Crystal; System; Functional; Remark; Δ(E_F − E_CBM) on switching on spin-orbit coupling for the pristine host in the rigid-band approximation (RBA) at the same n-type carrier density [eV]
Te-doped BP (F-43m, 3.12% of P sites substituted, 1.3×10²¹ cm⁻³); periodic charge-neutral doping, pristine r2SCAN lattice constants; r2SCAN meta-GGA; not checked against measurements; 0.000